PBE0 run on SnSi₂C₃ (Imm2) finished: theoretical band gap = 2.58 eV
r2SCAN run on alpha-AlNaO₂ finished: mean electron effective mass = 0.41 electron masses
WC run on Ga₂AsCl (Pmn2₁), (001) in-plane biaxial strain of +2% finished: theoretical smallest direct gap = 0.729 eV
HSE06@PBE run on ordered Sn₀.₇₅Ge₀.₂₅Se, two-dimensional (2D) nanosheet finished: theoretical band gap = 1.53 eV
PBEsol run on ordered CdSe₀.₅Te₀.₅ (Cm), (001) in-plane biaxial strain of +1% finished: volume = 31.5 Å³ per atom
PBEsol run on ZrAl₂O₅ (Cmcm) finished: volume = 11.1 Å³ per atom
PBEsol run on InAgPt₂ (P4/mmm) finished: elastic constant C13 = 161.9 GPa, elastic constant C33 = 242.6 GPa, elastic constant C44 = 82.07 GPa, Drude plasma energy (mean over directions) = 4.379 eV, Drude plasma energy (in the basal plane) = 3.907 eV, Drude plasma energy (along c) = 5.196 eV
PBE run on CsCl-type RhY, under 8 GPa (remark: without LO-TO splitting) finished: highest zone-center phonon frequency = 158 cm⁻¹